Computed values

When the aqueous conversion of [SbF3(H2O)2] (roughly square pyramidal, singlet) to [SbF3(H2O)] (seesaw, singlet) (balanced by liquid water) is calculated with r2SCAN-D4/SMD//B3LYP-D4 with no outer waters (remark: not checked against measurements), the standard Gibbs energy change at 25 °C is -4.6 kJ/mol. When the aqueous conversion of [Zn(C2H3N4)(H2O)5]⁺ (octahedral, singlet, ligand bound by 1 ring N) to [Zn(C2H4N4)(OH)(H2O)2]⁺ (tetrahedral, singlet, ligand bound by 1 ring N, protonated at ring N) (balanced by liquid water; ligand, in any protonation state: 3-amino-1,2,4-triazole) is calculated with r2SCAN-D4/SMD//B3LYP-D4 with no outer waters (remark: not checked against measurements), the standard Gibbs energy change at 25 °C is -6.9 kJ/mol. We ran ωB97M-V/SMD//B3LYP-D4 with no outer waters on the aqueous conversion of [VO(C2H5NO2)(OH)2(H2O)2]⁺ (distorted octahedral, singlet, ligand bound by 1 carboxyl O, protonated at amine N) to [VO2(C2H5NO2)(H2O)2]⁺ (trigonal bipyramidal, singlet, ligand bound by 1 carboxyl O, protonated at amine N) (balanced by liquid water; ligand, in any protonation state: glycinate) (remark: not checked against measurements) and found that its standard Gibbs energy change at 25 °C is -7.5 kJ/mol. When the aqueous conversion of [Ru(C3H6NO2)(H2O)4]²⁺ (octahedral, doublet, ligand bound by 1 amine N and 1 carboxyl O) to [Ru(C3H7NO2)(OH)(H2O)4]²⁺ (octahedral, doublet, ligand bound by 1 carboxyl O, protonated at amine N) (balanced by liquid water; ligand, in any protonation state: β-alaninate) is calculated with r2SCAN-D4/SMD//B3LYP-D4 with no outer waters (remark: not checked against measurements), the standard Gibbs energy change at 25 °C is 5.7 kJ/mol. We ran LC-ωPBE-D3(BJ)/SMD//B3LYP-D4 with no outer waters on the aqueous conversion of [MoF6(H2O)] (capped trigonal prismatic, singlet) to [MoF6] (octahedral, singlet) (balanced by liquid water) (remark: not checked against measurements) and found that its standard Gibbs energy change at 25 °C is -12.1 kJ/mol. We ran PBE0-D3(BJ)/SMD//B3LYP-D4 with no outer waters on the aqueous conversion of [Zn(NO3)(OH)(H2O)3] (distorted octahedral, singlet, ligand bound by 2 O) to [Zn(NO3)(OH)(H2O)2] (tetrahedral, singlet, ligand bound by 1 O) (balanced by liquid water; ligand, in any protonation state: nitrate) (remark: not checked against measurements) and found that its standard Gibbs energy change at 25 °C is -10.5 kJ/mol. When the aqueous conversion of [Hg(C3H4N2)(OH)(H2O)2]⁺ (seesaw, singlet, ligand bound by 1 ring N, protonated at ring N) to [Hg(C3H4N2)(OH)(H2O)]⁺ (T-shaped, singlet, ligand bound by 1 ring N, protonated at ring N) (balanced by liquid water; ligand, in any protonation state: imidazole) is calculated with ωB97M-V/SMD//B3LYP-D4 with 12 explicit outer waters and a learned potential's vibrations (remark: not checked against measurements; unsure by about 10 kJ/mol), the standard Gibbs energy change at 25 °C is 8.0 kJ/mol. We ran PBE0-D3(BJ)/SMD//B3LYP-D4 with no outer waters on the aqueous conversion of [LaCl(OH)(H2O)7]⁺ (capped square antiprismatic, singlet) to [LaCl(OH)(H2O)5]⁺ (pentagonal bipyramidal, singlet) (balanced by liquid water) (remark: not checked against measurements) and found that its standard Gibbs energy change at 25 °C is -14.4 kJ/mol. We ran LC-ωPBE-D3(BJ)/SMD//B3LYP-D4 with no outer waters on the aqueous conversion of [Fe(C6H4O2)2(H2O)2]⁻ (distorted octahedral, sextet, ligand bound by 4 phenolic O) to [Fe(C6H4O2)(C6H5O2)(OH)(H2O)]⁻ (square pyramidal, sextet, ligand bound by 3 phenolic O, protonated at phenolic O) (balanced by liquid water; ligand, in any protonation state: catecholate) (remark: not checked against measurements) and found that its standard Gibbs energy change at 25 °C is 8.9 kJ/mol. When the aqueous conversion of [MoOF2(OH)3]²⁻ (octahedral, doublet) to [MoO2F2(OH)]²⁻ (trigonal bipyramidal, doublet) (balanced by liquid water) is calculated with LC-ωPBE-D3(BJ)/SMD//B3LYP-D4 with no outer waters (remark: not checked against measurements), the standard Gibbs energy change at 25 °C is 4.3 kJ/mol. When the aqueous conversion of [Zn(C2H8N2)2(H2O)2]²⁺ (octahedral, singlet, ligand bound by 4 amine N) to [Zn(C2H8N2)2(H2O)]²⁺ (trigonal bipyramidal, singlet, ligand bound by 4 amine N) (balanced by liquid water; ligand, in any protonation state: ethylenediamine) is calculated with PBE0-D3(BJ)/SMD//B3LYP-D4 with no outer waters (remark: not checked against measurements), the standard Gibbs energy change at 25 °C is -6.7 kJ/mol. We ran LC-ωPBE-D3(BJ)/SMD//B3LYP-D4 with no outer waters on the aqueous conversion of [Zn(NH2OH)(OH)(H2O)4]⁺ (octahedral, singlet, ligand bound by 1 amine N, protonated at O on N) to [Zn(NH2OH)(OH)(H2O)2]⁺ (tetrahedral, singlet, ligand bound by 1 amine N, protonated at O on N) (balanced by liquid water; ligand, in any protonation state: hydroxylamine) (remark: not checked against measurements) and found that its standard Gibbs energy change at 25 °C is -6.4 kJ/mol. When the aqueous conversion of [Cu(C2H2N3)(H2O)5]⁺ (octahedral, doublet, ligand bound by 1 ring N) to [Cu(C2H3N3)(OH)(H2O)2]⁺ (square planar, doublet, ligand bound by 1 ring N, protonated at ring N) (balanced by liquid water; ligand, in any protonation state: 1,2,4-triazole) is calculated with r2SCAN-D4/SMD//B3LYP-D4 with no outer waters (remark: not checked against measurements), the standard Gibbs energy change at 25 °C is 3.8 kJ/mol. When the aqueous conversion of [Co(S2O3)(H2O)5] (octahedral, quartet, ligand bound by 1 S) to [Co(S2O3)(H2O)3] (trigonal bipyramidal, quartet, ligand bound by 1 S and 1 sulfuryl O) (balanced by liquid water; ligand, in any protonation state: thiosulfate) is calculated with ωB97M-V/SMD//B3LYP-D4 with no outer waters (remark: not checked against measurements), the standard Gibbs energy change at 25 °C is 6.6 kJ/mol. When the aqueous conversion of [Co(SO4)2(H2O)4]²⁻ (octahedral, quartet, ligand bound by 2 sulfuryl O) to [Co(SO4)2(H2O)3]²⁻ (octahedral, quartet, ligand bound by 3 sulfuryl O) (balanced by liquid water; ligand, in any protonation state: sulfate) is calculated with ωB97M-V/SMD//B3LYP-D4 with no outer waters (remark: not checked against measurements), the standard Gibbs energy change at 25 °C is 1.6 kJ/mol. We ran r2SCAN-D4/SMD//B3LYP-D4 with no outer waters on the aqueous conversion of [Hf(C2H3O2)(OH)(H2O)4]²⁺ (pentagonal bipyramidal, singlet, ligand bound by 2 carboxyl O) to [Hf(C2H3O2)(OH)(H2O)5]²⁺ (dodecahedral, singlet, ligand bound by 2 carboxyl O) (balanced by liquid water; ligand, in any protonation state: acetate) (remark: not checked against measurements) and found that its standard Gibbs energy change at 25 °C is 6.1 kJ/mol.